{"compound": "beta-gallium oxide", "space_group": "C2/m", "system": "complex formed by a magnesium-on-gallium substitution and a chlorine-on-oxygen substitution (MgGa–ClO), charge +1, spin 1/2, on the O site with 3 Ga at a mean 1.91 Å and the Ga site with 6 O at a mean 2.00 Å, about C1 symmetry", "method": "PBEsol on HSE06 geometries", "net spin on all the Cl atoms [electrons]": 0.00, "net spin on all the Ga atoms [electrons]": -0.01, "net spin on all the Mg atoms [electrons]": 0.00, "net spin on all the O atoms [electrons]": 1.01}
{"compound": "first transition state in the aqueous cleavage of the B-O bond of B(OH)F-OSi(OH)3 (a cluster model of borosilicate glass) by HF2⁻ with NH4⁺", "system": "3 further explicit waters, etchant at 1 mol/L, its parts already together, associative path; at this point: B-F forms", "method": "ωB97M-V/SMD//B3LYP-D4", "B-O Wiberg bond order (bond to the leaving group)": 0.91, "intrinsic atomic orbital charge on the central B [e]": 1.00, "intrinsic atomic orbital charge on the leaving O [e]": -0.89, "B-F Wiberg bond order (forming bond)": 0.25}
{"compound": "wurtzite AlN", "space_group": "P63mc", "system": "Ga on Al's site next to Li on Al's site, charge +1, spin 3/2, about Cs symmetry, nucleus: N with 3 Al at 1.89 to 1.92 Å and 1 Li at 2.09 Å, with the most spin, mean of 2 alike", "method": "DFT-HSE06", "principal ¹⁴N hyperfine value (smallest in size) [MHz]": -4.99, "principal ¹⁴N hyperfine value (middle in size) [MHz]": -5.05, "principal ¹⁴N hyperfine value (largest in size) [MHz]": 28.6, "core-polarization part of the isotropic ¹⁴N hyperfine coupling [MHz]": -11.2}
{"compound": "first transition state encountered when HF and H3O⁺ jointly cleave the Si-N bond of SiF3-N(CH3)SiH3 (a cluster representing SiCN) in aqueous solution", "system": "3 further explicit waters, etchant at 1 mol/L, its parts already together, associative path; at this point: Si-F forms and H transfer", "method": "ωB97M-V/SMD//B3LYP-D4", "Si-N Wiberg bond order (bond to the leaving group)": 0.82, "intrinsic atomic orbital charge on the central Si [e]": 2.02, "intrinsic atomic orbital charge on the leaving N [e]": -1.04, "Si-F Wiberg bond order (forming bond)": 0.16}
{"compound": "bare hexagonal La2O3(0001)", "system": "surface O atom (bonded to 4 La; 1.1 Å below the adsorbate-free surface's top heavy atom) beside reacted SiH2I2 (split into H2ISi (on La and O) and I (on La)), coverage 0.83 per nm²", "method": "HSE06 ΔSCF on r2SCAN+rVV10 geometries", "remark": "its lab check passed, but had no case like this; the substrate's O line converged slowly; other products may be lower; a little less sure, as it converged slowly", "core-level O 1s binding-energy shift (relative to the substrate's own line) [eV]": -0.29}
{"compound": "amorphous-state AlF3", "system": "reaction Al(CO)* + CO(g) → Al(CO)2* at a top Al atom (originally bonded to 5 F), 1.39 nm² cell", "method": "r2SCAN+rVV10", "remark": "not checked against measurements; a state may be metastable; one site of one small amorphous model", "reaction energy of the ligand's uptake [eV]": 0.09}
{"compound": "hydroxylated monoclinic HfO2(001), with 7.6 bridging OH per nm²", "system": "loss peak (mostly the O-H stretch of OH bonded to two Hf) in the infrared difference spectrum (after less before, reacting groups only, field normal to the surface, 20 cm-1 line width) of the step O-H* + O-HfCl3* → (O)2HfCl2* + HCl (earlier: HfCl4 binds at O-H and loses Cl as HCl; one surface proton had also moved), 1.1 nm² cell", "method": "r2SCAN+rVV10", "remark": "not checked against measurements; the product may have lower forms", "infrared intensity lost (per cell, as that of one line of the same height) [km/mol]": 14}
{"compound": "hydroxylated α-cristobalite SiO2(101) (single silanols, 4.9 OH/nm²)", "system": "band of the Si-O stretch of OH bonded to Si (mixed with the motion of the slab's own bonds; bend of OH bonded to Si; 7 modes per cell) at the reacting site after the step Sn-O-H* + HfCl4 → Sn-O-HfCl3* + HCl (earlier: SnCl4 binds at O-H and loses Cl as HCl, then H2O replaces the grafted group's Cl with OH, releasing HCl (three times)), 1.6 nm² cell", "method": "r2SCAN+rVV10", "remark": "the product may have lower forms", "mean length of the stretching bonds [Å]": 1.619, "Cartesian force constant between the bond's two atoms (along the bond) [eV/Å²]": 28.1, "share of the named motion in the band [%]": 60}
{"compound": "non-crystalline Ga-Zn oxide of metal composition Ga:Zn = 1:5", "system": "Zn atom (bonded to 4 O at 1.93 to 2.26 Å), defect-free, quenched sample 7", "method": "LAK on r2SCAN geometries", "remark": "such values missed their lab check; a learned potential made the glass", "quadrupole coupling C_Q of ⁶⁷Zn [MHz]": 34.7}
{"compound": "non-crystalline In-Ga oxide of metal composition In:Ga = 2:1", "system": "O atom (bonded to 1 In and 2 Ga; to 2 In and 2 Ga without the defect; 2.89 Å from the defect) at an O vacancy (charge 0; the missing O was bonded to 2 In and 1 Ga; nearest metals Ga at 1.5 Å, In at 1.9 Å, In at 2.4 Å, In at 3.2 Å and Ga at 3.3 Å)", "method": "HSE06 on r2SCAN geometries", "remark": "such values missed their lab check; a learned potential made the glass", "quadrupole coupling C_Q of ¹⁷O [MHz]": 3.03}
{"compound": "ZnSe (zinc selenide)", "system": "potassium interstitial (K_i), in the growth that favours it most, with chemical potentials relative to the elements of -1.4 eV for K", "method": "r2SCAN with HSE06 band edges", "remark": "a lower state may be missing; not checked against measurements", "formation energy with Fermi level at valence band top (charge +1) [eV]": 1.44, "formation energy with Fermi level in mid gap [eV]": 2.65}
{"compound": "the gas-phase silylation W((CH3)3CN)2(N(CH3)2)2 + Si2H6 → W((CH3)3CN)2(N(CH3)2)(SiH3) + SiH3N(CH3)2", "method": "PBE0-D3(BJ)//ωB97X-D3(BJ)", "remark": "not checked against measurements", "activation enthalpy at 298 K (from separated reactants, singlet path) [kJ/mol]": 64.4}
{"compound": "amorphous In-Zn oxide (In:Zn = 1:1)", "system": "mean spectrum of 8 random O atoms, defect-free, quenched sample 6, 1 eV broadening, energy scale calibrated to ZnO's measured peak", "method": "LAK with a full core hole on r2SCAN geometries", "remark": "not checked against measurements; a learned potential made the glass", "peak cross-section of the O K-edge absorption (the only peak) [Mb]": 1.02}
{"compound": "Ta2C (tantalum hemicarbide)", "space_group": "P-3m1", "system": "antimony-on-tantalum substitution (SbTa), rich limits set by the pure elements or spontaneous vacancies, ignoring other compounds", "method": "DFT-r2SCAN", "remark": "not checked against measurements", "solution energy (Ta-rich, Sb from bulk Sb) [eV]": 4.22, "solution energy (C-rich, Sb from bulk Sb) [eV]": 3.12}
{"compound": "α-alumina", "space_group": "R-3c", "system": "complex formed by a silicon-on-aluminum substitution and a carbon-on-aluminum substitution (SiAl–CAl), in its lowest form at each charge", "method": "DD-r2SCAN", "remark": "not checked against measurements", "transition level above valence band (+1/0) [eV]": 6.04, "pressure coefficient of the transition level's height above the valence band (+1/0) [meV/GPa]": 6, "pressure coefficient of the transition level's depth below the conduction band (+1/0) [meV/GPa]": 44}
{"compound": "O-vacancy defect near the interface of an amorphous La2O3 film on amorphous SiO2", "system": "4.6 Å into the amorphous SiO2 from interface 2, at a site bonded to 2 Si, Fermi level at the VBM of amorphous La2O3, against O2 molecules", "method": "HISS", "remark": "one site in one model; the defect moves or rebonds away from this site; not converged with the cell's size; an unsure charge correction; not checked against measurements", "formation energy (charge +2) [eV]": -2.71}
{"compound": "As3≡Ga• dangling bond near the Al2O3/In0.5Ga0.5As(110) interface", "system": "1.2 Å into the In0.5Ga0.5As from interface 1, the upper (110) face of In0.5Ga0.5As against Al2O3, total charge +1, reaction: Ga-H + H in a bond of the channel → bare Ga + H2", "method": "DFT-r2SCAN", "remark": "one path at one site in one model; the bonds that change differ from those named; not checked against measurements", "reverse barrier [eV]": 1.23}
{"compound": "ZrSi2", "space_group": "Cmcm", "system": "interstitial O next to a vacancy of Zr", "method": "RPBE + defect scattering theory", "remark": "not checked against measurements; another form has nearly the same energy", "residual resistivity in the dilute limit (averaged over directions) [μΩ cm per at.%]": 71.9}
{"compound": "crystalline Si3Ge (P-4m2) with 3.8×10²⁰ cm⁻³ of Te impurities at 3.12% Ge-site occupancy", "system": "ordered alloy, periodic array of neutral dopants, at the undoped r2SCAN lattice, no spin-orbit coupling", "method": "DFT-r2SCAN", "remark": "the same calculation in HSE06 missed its lab check; the sampled k-points may miss some valleys", "optical effective mass (undoped host with as many electrons in jellium) [m_e]": 0.443, "unscreened plasma energy (undoped host with as many electrons in jellium) [eV]": 1.53}
{"compound": "zinc-blende aluminum phosphide", "system": "platinum-on-aluminum substitution (PtAl)", "method": "DFT-r2SCAN", "distance from the Pt atom to its nearest neighbour, P (charge +2) [Å]": 2.33, "displacement of the Pt atom from the lattice site (charge +2) [Å]": 0.02, "distance from the Pt atom to its nearest neighbour, P (charge -2) [Å]": 2.35, "displacement of the Pt atom from the lattice site (charge -2) [Å]": 0.08}
{"compound": "bare Al(111)", "system": "band of the Al-Cl stretch of Cl bonded to Al (one mode per cell) at the reacting site before the step MoCl4* → MoCl3* + Cl* (earlier: MoCl5 dissociates at its bond to Cl), 1.1 nm² cell", "method": "DFT-PBEsol", "remark": "not checked against measurements", "infrared intensity (per cell, field normal to the surface) [km/mol]": 10}
{"compound": "the reaction TiI4* + Al* → TiI3* + AlI* on Al-terminated Al3Ti(110) precovered with 17.1 Al per nm²", "system": "1.4 nm² cell", "method": "RPBE//rev-vdW-DF2", "remark": "the surface itself rearranges; only an estimate, as no saddle converged; the top lies below the separated reactants or products", "energy of the transition state less that on the clean surface, both relative to the gas [eV]": 1.10}
{"compound": "unterminated 4H-SiC(11-20) surface", "system": "S atom (in C2H5S; bonded to C, and to Si of the surface) of reacted EtSH (split into C2H5S (on Si) and H (on C)), coverage 0.93 per nm²", "method": "HSE06 ΔSCF on r2SCAN+rVV10 geometries", "remark": "its lab check passed, but had no case like this; other products may be lower", "core-level S 2p3/2 binding energy (from the vacuum level of the adsorbate-free surface, calibrated to one measured line) [eV]": 166.99}
{"compound": "bare Si0.5Ge0.5(100) slab with surface dimers buckled in a p(2 × 2) pattern", "system": "C atom (in C6H18N3Sn; bonded to 3 H and N; one of 6 alike) of reacted Sn(NMe2)4 (split into C6H18N3Sn (on Ge and Si) and C2H6N (on Si)), coverage 0.82 per nm²", "method": "r2SCAN on r2SCAN+rVV10 geometries", "remark": "one random arrangement of the alloy; other products may be lower", "Bader charge of C (ground state) [e]": 0.41, "Bader charge of C (with the core hole, counting its charge) [e]": -0.73, "adsorbate's gain of Bader electrons with the core hole (which overstates the charge transfer)": 0.18, "range of the initial-state C 1s shifts over the like atoms (highest less lowest) [eV]": 0.43}
{"compound": "rocksalt-structured Al0.75Sc0.25N with 4.17% of its cation sites taken by Zn and 4.17% by Zr", "system": "stress-free, one quasi-random Al32Sc12Zr2Zn2N48 cell", "method": "DFT-PBEsol", "remark": "the same calculation in HSE06 missed its lab check", "computed band gap (counting any defect levels) [eV]": 1.37}
{"compound": "rutile tin dioxide", "space_group": "P42/mnm", "system": "complex formed by a niobium-on-tin substitution and a gallium-on-tin substitution (NbSn–GaSn), in its lowest form at each charge", "method": "DFT-HSE06", "remark": "not checked against measurements", "lowest principal value of the elastic dipole (positive if it expands the crystal) (charge 0) [eV]": -11.9, "middle principal value of the elastic dipole (positive if it expands the crystal) (charge 0) [eV]": -10.5, "highest principal value of the elastic dipole (positive if it expands the crystal) (charge 0) [eV]": -4.9}
{"compound": "Mo2N (dimolybdenum nitride)", "space_group": "I41/amd", "system": "palladium-on-nitrogen substitution (PdN)", "method": "DFT-r2SCAN", "remark": "not checked against measurements; the host's order may not be its lowest; the perfect host can distort, which makes this less sure; the ideal crystal is unstable in this method", "solution energy (against bulk Pd and N2) [eV]": 5.94}
{"compound": "Si (silicon)", "system": "complex formed by a substitutional tin impurity and a substitutional gold impurity (SnSi–AuSi), net spin 2 μB at charge +1 and 1 μB at charge 0", "method": "DFT-HSE06", "remark": "the spin is unsure", "mass-weighted displacement ΔQ between the charge states (+1/0) [amu^½ Å]": 2.32, "largest displacement of an atom between the charge states (+1/0) [Å]": 0.12}
{"compound": "Ir(111) + 1/4 ML O (fcc hollows, 2×2)", "system": "band of the symmetric C-H stretch of CH2 bonded to C and Ir (one mode per cell) at the reacting site after the step Ru(EtCp)2 → C14H17Ru* + H* (Ru(EtCp)2 dissociates at a C-H bond of an ethyl's CH3), 1.0 nm² cell", "method": "r2SCAN+rVV10", "remark": "not checked against measurements; the product may have lower forms", "infrared intensity (per cell, field normal to the surface) [km/mol]": 0.4}
{"compound": "subsurface O interstitial in Ru(10-11)", "system": "1.5 O atoms/nm², most stable site up to 2.15 Å deep", "method": "rev-vdW-DF2", "height of O above the clean surface's top atoms [Å]": -0.67, "distance from O to the nearest Ru [Å]": 1.91, "Bader charge of O [e]": -0.92}
{"compound": "a regular Hf-O bond near the interface of HfO2 on Si(001)", "system": "1.7 Å into the amorphous HfO2 from interface 1, the upper (001) face of Si against HfO2, total charge 0, reaction: among the atoms of Hf-O + H2O, a step that breaks Si-O, Hf-O and O-H and forms Si-O, Si-O and O-H", "method": "DFT-HSE06", "remark": "one path at one site in one model; a more direct path may be much lower; more than one step, with one saddle converged; not checked against measurements", "energy of the transition state relative to the neutral site alone and H2O in the gas [eV]": 1.94}
{"compound": "Al7BN8", "space_group": "Cm", "system": "iridium-on-aluminum substitution (IrAl), an ordered alloy, on the 4b site with 4 N neighbours at a mean 1.90 Å", "method": "DFT-HSE06", "distance from the Ir atom to its nearest neighbour, N (charge +3) [Å]": 1.80, "displacement of the Ir atom from the lattice site (charge +3) [Å]": 0.22, "distance from the Ir atom to its nearest neighbour, N (charge +2) [Å]": 1.83, "displacement of the Ir atom from the lattice site (charge +2) [Å]": 0.27, "distance from the Ir atom to its nearest neighbour, N (charge +1) [Å]": 1.95, "displacement of the Ir atom from the lattice site (charge +1) [Å]": 0.25}